Computed values

| Crystal | System | Theory | Remark | A_iso(⁶⁹Ga) [MHz] | ⁶⁹Ga anisotropic hyperfine parameter b (A∥ = a + 2b) [MHz] |
|---|---|---|---|---|---|
| wurtzite GaN | Zn_Ga–Al_Ga complex, charge 0, spin 1/2, about C1 symmetry, nucleus: Ga with 4 N at 1.93 to 1.96 Å, 1.95 Å from the atom with the most spin, the 2nd highest in isotropic coupling's size of 3 such | PBEsol on HSE06 geometries | the isotropic part lacks core polarization | -45.8 | 1.85 |